## AlPd₂Nb (space group P4/mmm), Ge_Al center, sublattice concentration 1/8
GGA-PBEsol results
substitution energy: 1.27 eV

## GaNi₄Sc₂Ge₃ (space group P4̄m2), Cd_Ga center, sublattice concentration 1/4
rev-vdW-DF2 results
remark: doubtful: it includes the strain energy of another functional's geometry
substitution energy: 1.37 eV

## GaInScN₃ (space group Cc), Y_Sc center, sublattice concentration 1/6
vdW-DF3-opt1 results
remark: doubtful: it includes the strain energy of another functional's geometry
substitution energy: 0.50 eV

## Bi₂Pb₂S₃Po₂ (space group P3̄m1), P_Po center, sublattice concentration 1/8
optB86b-vdW results
remark: doubtful: it includes the strain energy of another functional's geometry
substitution energy: 1.10 eV

## Ru₂TaTi (space group Cmmm), Hf_Ti center (site 2 of 2), sublattice concentration 1/6
SCAN+rVV10 results
remark: doubtful: it includes the strain energy of another functional's geometry
substitution energy: 0.14 eV

## AlCuSTe (space group Cc), I_Te center, sublattice concentration 1/10
rVV10 results
remark: doubtful: it includes the strain energy of another functional's geometry
substitution energy: 1.24 eV

## silver zinc phosphate (space group I4̄), Sn_P center, sublattice concentration 1/5
r2SCAN meta-GGA results
substitution energy: 6.03 eV

## Ti2CSi (space group P63/mmc), Ga substituting for Si, 1 in 8
HSE06 hybrid DFT results
remark: doubtful: it includes the strain energy of another functional's geometry
substitution energy: 0.08 eV

## Sn₂Ge₆Se₇Te (space group Cm), In_Ge center (site 1 of 5), sublattice concentration 1/12
MACE-MPA-0 (machine-learned potential) results
remark: doubtful: it includes the strain energy of another functional's geometry
substitution energy: -0.31 eV

## Al₅Ag (space group P3m1), Au_Ag center (site 2 of 2), sublattice concentration 1/8
r2SCAN meta-GGA results
substitution energy: -0.50 eV

## GaBPAs (space group R3m), Zn_Ga center, (0001) biaxial strain ε∥ = -1.2% (ordered-cell indexing), 1 of 7 sublattice sites
DFT-LDA results
remark: doubtful: it includes the strain energy of another functional's geometry
substitution energy: 0.64 eV

## Nb₅Te₄ (space group I4/m), Re_Nb center (12-fold site), sublattice concentration 1/25
r²SCAN+D3(BJ)-ATM results
substitution energy: 0.45 eV

## LiRb₂AsO₄ (space group Cmc2₁), F_O center (site 3 of 3), sublattice concentration 1/24
r2SCAN meta-GGA results
remark: doubtful: the cell isn't fully relaxed
substitution energy: 0.12 eV

## Bi₂NdO₄I (space group P4/mmm), Ce_Nd center, sublattice concentration 1/4
GGA-PBEsol results
substitution energy: 0.02 eV

## Nb₅Se₄ (space group I4/m), S_Se center, sublattice concentration 1/12
GGA-PBEsol results
substitution energy: -0.54 eV

## TiSnO₃ (space group P1̄), substitutional vanadium on the Ti site, sublattice concentration 1/6
r2SCAN meta-GGA results
remark: doubtful: it includes the strain energy of another functional's geometry
substitution energy: 2.23 eV

## Y₈Ge₅Te (space group I4̄), Si_Ge center (site 1 of 2), sublattice concentration 1/10
r²SCAN+rVV10 results
substitution energy: 0.41 eV

## Al₄CoIr₂La (space group R3̄m), Rh_Ir center, sublattice concentration 1/8
r²SCAN-L results
remark: doubtful: it includes the strain energy of another functional's geometry
substitution energy: 0.09 eV

## ZrOTe (space group P4/nmm), Se_Te center, sublattice concentration 1/8
HSE06+D3(BJ) results
remark: doubtful: it includes the strain energy of another functional's geometry
substitution energy: -0.73 eV

## ThCs₂Cl₆ (space group Fm3̄m), Ba_Cs center, sublattice concentration 1/8
HSE06 hybrid DFT results
remark: doubtful: it includes the strain energy of another functional's geometry
substitution energy: 1.65 eV

## C15 ZrCr2 (space group Fd-3m), W substituting for Zr, 1 in 8
r2SCAN meta-GGA results
substitution energy: 0.20 eV

## FeMoTi₆ (space group I4/mmm), W_Mo center, sublattice concentration 1/4
MS0 results
remark: doubtful: it includes the strain energy of another functional's geometry
substitution energy: 0.41 eV

## CaYS2 (space group P63/mmc), Sr substituting for Ca, 1 in 8
r²SCAN+SOC results
remark: doubtful: it includes the strain energy of another functional's geometry
substitution energy: 0.04 eV

## CuIr₃Hf₄ (space group Pmm2), Ni_Cu center, sublattice concentration 1/4
r2SCAN meta-GGA results
substitution energy: -0.54 eV

## Hg3SSe2 (space group Cc), Zn substituting for Hg (site 3 of 3), 1 in 18
DFT-LDA results
substitution energy: -0.96 eV

## Ti2Ru (space group I4/mmm), Ta substituting for Ti, 1 in 18
r²SCAN+SOC results
substitution energy: 0.04 eV

## kawazulite (Bi₂Te₂Se), Br_Te center, sublattice concentration 1/14
HSE06+D3(BJ) results
substitution energy: -0.19 eV

## Cd₂MgS₃ (space group Immm), Br_S center (site 2 of 2), sublattice concentration 1/15
DFT-LDA results
remark: doubtful: it includes the strain energy of another functional's geometry
substitution energy: -0.10 eV

## dihafnium silicide (space group I4/mcm), Rh_Si center, sublattice concentration 1/8
GGA-PBEsol results
substitution energy: 1.32 eV

## Au₄Si (space group C222₁), Ge_Si center, sublattice concentration 1/6
vdW-DF-C09 results
remark: doubtful: it includes the strain energy of another functional's geometry
substitution energy: 0.59 eV

## Nb₄SiC₂ (space group Cmcm), Sb_Si center, sublattice concentration 1/6
GGA-PBEsol results
substitution energy: 2.08 eV

## Zn₂HfY (space group P4/mmm), Hg_Zn center, sublattice concentration 1/16
r2SCAN meta-GGA results
substitution energy: 0.13 eV